{"formula": "SrIn5", "sg": "P6/mmm", "case": "(11-20) surface, 10.3 Å film", "xc": "HISS", "work function φ [eV]": 3.65}
{"formula": "Ti2Mo", "sg": "I4/mmm", "xc": "EAM (force field)", "average volume per atom [A^3/atom]": 16.8}
{"formula": "ZnCu2Au", "case": "(100) slab, approx. thickness 8 Å, Ag instead of the outermost Au", "xc": "DFT-PBEsol", "computed band gap [eV]": 0.00}
{"formula": "NbCo4Al", "sg": "F-43m", "xc": "DFT (LDA)", "electronic density of states near the Fermi level (within about 0.4 eV) [states/eV per atom]": 1.188, "largest local spin magnetic moment μ_spin [Bohr magnetons]": 0.000}
{"formula": "CuBa2HgO4", "sg": "P4/mmm", "xc": "DFT-PBEsol", "average volume per atom [A^3/atom]": 17.8}
{"formula": "Al2Ga2BAs5", "sg": "R3m", "case": "neutral As self-interstitial (As_i), 40-atom cell, μi = μi(pure element)", "xc": "optPBE-vdW", "remark": "doubtful: it includes the strain energy of another functional's geometry", "formation energy [eV]": 1.73}
{"formula": "AgFeSc2", "sg": "P4/mmm", "case": "neutral antisite Ag on the Sc sublattice (Ag_Sc), 32-atom cell, μi = μi(pure element)", "xc": "DFT-HSE06", "remark": "doubtful: it includes the strain energy of another functional's geometry", "formation energy [eV]": 1.79}
{"formula": "Bi2Ba4O (100)", "sg": "I4mm", "case": "film thickness 7.8 Å", "xc": "DFT-r2SCAN", "average nearest-neighbour interatomic distance [Å]": 2.976, "slab thickness between the outermost nuclei [Å]": 5.932, "min. internuclear distance [Å]": 2.571}
{"formula": "NiPt2Ge4 (11-20)", "sg": "R-3m", "case": "film thickness 5.9 Å", "xc": "DFT-HSE06", "work function φ [eV]": 4.77}
{"formula": "NiSn3", "sg": "P63/m", "case": "(0001) surface, 5.9 Å film", "xc": "DFT-r2SCAN", "average nearest-neighbour interatomic distance [Å]": 2.621, "slab thickness between the outermost nuclei [Å]": 4.091, "min. internuclear distance [Å]": 2.528}
{"formula": "In3CuAu12", "sg": "P4/mmm", "case": "neutral In vacancy defect (Vac_In) (site 2 of 2), simulation box of 32 atoms", "xc": "DFT-r2SCAN", "mean outward NN displacement Δr around the defect [Å]": -0.065, "maximum host-atom displacement Δr_max [Å]": 0.115}
{"formula": "Al2Mo3Ti3 (10-10)", "sg": "R32", "case": "film thickness 6.1 Å", "xc": "DFT-r2SCAN", "electronic density of states near the Fermi level (within about 0.2 eV) [states/eV per atom]": 0.897}
{"formula": "Heusler ZrNi2In", "sg": "Fm-3m", "case": "(110) surface, 6.6 Å film", "xc": "DFT-PBEsol", "work function φ [eV]": 4.00}
{"formula": "Ga2InP2Sb", "sg": "Imm2", "case": "Se-for-P substitution (Se_P) (next to 4 Ga), 1/10 substitution", "xc": "optPBE-vdW", "computed energy gap between occupied and unoccupied states [eV]": 0.000}
{"formula": "Nb2MoGa2", "sg": "P4/mbm", "case": "(100) surface, 13.5 Å film", "xc": "optB88-vdW", "work function φ [eV]": 4.50}
{"formula": "Cr2RhRuP4", "sg": "Pm", "xc": "MACE-MPA-0 (machine-learned potential)", "remark": "not the ground state", "formation enthalpy [eV/atom]": -0.55}
{"formula": "CoV3Ta2", "sg": "R-3m", "xc": "DFT-r2SCAN", "electronic density of states near the Fermi level (within about 0.4 eV) [states/eV per atom]": 1.034}
{"formula": "perovskite PbCaO3 (100)", "case": "film thickness 5.9 Å", "xc": "HISS", "computed Eg (direct) [eV]": 2.841}
{"formula": "HgAuAgO4", "sg": "P-1", "xc": "MACE-MPA-0 (machine-learned potential)", "formation enthalpy [eV/atom]": -0.25}
{"formula": "Sn2Ca4N (001)", "sg": "I4_1/amd", "case": "film thickness 14.3 Å", "xc": "DFT-PBEsol", "work function φ [eV]": 3.80}
{"formula": "Bi2InY", "case": "(110) slab, thickness t ≈ 9 Å", "xc": "DFT (LDA)", "computed band gap [eV]": 0.00}
{"formula": "Ni7Co4Fe (001)", "sg": "P-1", "case": "film thickness 6.0 Å", "xc": "DFT (LDA)", "electronic density of states near the Fermi level (within about 0.2 eV) [states/eV per atom]": 1.165, "spin polarization near EF [%]": -79.97, "largest local spin magnetic moment μ_spin [Bohr magnetons]": 2.746}
{"formula": "Sr2MnCu3As4", "sg": "P-4m2", "xc": "DFT-PBEsol", "remark": "not the ground state", "electronic density of states near the Fermi level (within about 0.4 eV) [states/eV per atom]": 0.359, "spin polarization near EF [%]": -15.97, "largest local spin magnetic moment μ_spin [Bohr magnetons]": 3.702}
{"formula": "Ta2PtSe6", "sg": "C2/m", "case": "two-dimensional crystal, thickness 1 layer", "xc": "rVV10", "cleaving energy [J/m2]": 0.44}